Calculated properties

HF on Si(100)-(2×1) with each dimer atom capped by a single H, molecularly adsorbed at 0.85 per nm² | r2SCAN+rVV10 (remark: not checked against measurements) | adsorption energy, negative when adsorption is favourable -0.23 eV
cyclopentadiene molecule adsorbed on the (111) face of copper | optB88-vdW//rev-vdW-DF2 (remark: the same calculation in rev-vdW-DF2 missed its lab check) | surface binding energy of the adsorbate, Eb (negative if bound) -0.60 eV | formation energy (reference species: CH₄(g), H₂(g)) 5.38 eV
adsorbed Al(N(CH₃)₂)F₂ on the mixed Al–Ni-terminated (110) facet of NiAl | optB88-vdW//rev-vdW-DF2 (remark: the same calculation in rev-vdW-DF2 missed its lab check) | surface binding energy of the adsorbate, Eb (negative if bound) -2.37 eV | formation energy (reference states: Al(s), CH₄(g), NH₃(g), HF(g), H₂(g)) -3.70 eV
ZrCp(NMe2)3 adsorbed on bare Ge(100), with buckled dimers (p(2×2)), molecularly adsorbed at 0.78 per nm² | HSE06-D3//r2SCAN+rVV10 (remark: the same calculation in r2SCAN+rVV10 missed its lab check) | adsorption energy, negative when adsorption is favourable -2.23 eV
H₂O on clean α-Al₂O₃(0001), molecularly adsorbed at 0.73 per nm² | ωB97M-V//r2SCAN+rVV10 | adsorption energy, negative when adsorption is favourable -1.37 eV
SiH3CH2CHCH2 adsorbed on Si-terminated CoSi2(111) | rev-vdW-DF2 (remark: this method missed its lab check) | surface binding energy of the adsorbate, Eb (negative if bound) -0.70 eV | E_f [CH₄(g)/SiH₄(g)/H₂(g) reference] 2.34 eV
Ni(acac)2 adsorbed on α-cristobalite SiO2(101) with 4.9 single silanols per nm², molecularly adsorbed at 0.61 per nm² | rev-vdW-DF2//r2SCAN+rVV10 (remark: the same calculation in r2SCAN+rVV10 missed its lab check) | adsorption energy, negative when adsorption is favourable -1.28 eV
RuCpEt(CO)2 adsorbed on bare TiN(100), molecularly adsorbed at 0.86 per nm² | r2SCAN+rVV10 (remark: this method missed its lab check) | adsorption energy, negative when adsorption is favourable -1.76 eV
CH₄ on hydroxylated rutile SnO₂(110) (4.7 terminal OH, 4.7 bridging OH per nm²), molecularly adsorbed at 0.78 per nm² | rev-vdW-DF2//r2SCAN+rVV10 (remark: not checked against measurements; depends on the slab's thickness) | adsorption energy, negative when adsorption is favourable -0.14 eV
Ga(NMe2)3 adsorbed on bare amorphous InGaZnO4, coverage 0.86 per nm², intact | RPBE-D3//r2SCAN+rVV10 (remark: not checked against measurements; the gap nearly closes, so it's sensitive to the cell and method; one small patch, and a learned potential made the glass; counts from the monomer, though the vapour can be largely dimers; a bond of the surface opens) | adsorption energy, negative when adsorption is favourable -3.57 eV
BuSH adsorbed on bare RuO2(110), molecularly adsorbed at 0.85 per nm² | r2SCAN+rVV10 in VASP (remark: this method missed its lab check; may be in another magnetic state; the slab's magnetism is unchecked; the slab's magnetism is probably much exaggerated; at best metastable, as a reacted form is lower in r2SCAN+rVV10) | adsorption energy, negative when adsorption is favourable -1.28 eV
CF4 adsorbed on bare Ir(111), coverage 0.98 per nm², intact | r2SCAN+rVV10 (remark: this method missed its lab check) | adsorption energy, negative when adsorption is favourable -0.26 eV
CoCl2 adsorbed on Al/Co-terminated CoAl(110) | RPBE//rev-vdW-DF2 (remark: the same calculation in rev-vdW-DF2 missed its lab check) | surface binding energy of the adsorbate, Eb (negative if bound) -1.76 eV | formation energy w.r.t. Co(s) + HCl(g) + H₂(g) -0.83 eV
CH2CHOH adsorbed on W(110) | optB88-vdW//rev-vdW-DF2 (remark: the same calculation in rev-vdW-DF2 missed its lab check) | surface binding energy of the adsorbate, Eb (negative if bound) -1.86 eV | E_f [CH₄(g)/H₂O(g)/H₂(g) reference] 1.05 eV
Si2Cl6 adsorbed on bare Co(0001), coverage 1.19 per nm², intact | r2SCAN+rVV10 (remark: this method missed its lab check; at best metastable, as a reacted form is lower in r2SCAN+rVV10) | adsorption energy, negative when adsorption is favourable -0.71 eV
F₂ on chlorine-terminated monoclinic HfO₂(1̄11) with terminal and bridging Cl densities of 2.3 and 6.9 per nm², molecularly adsorbed at 0.76 per nm² | HSE06-D3//r2SCAN+rVV10 (remark: not checked against measurements; at best metastable, as a reacted form is lower in r2SCAN+rVV10) | adsorption energy, negative when adsorption is favourable 0.15 eV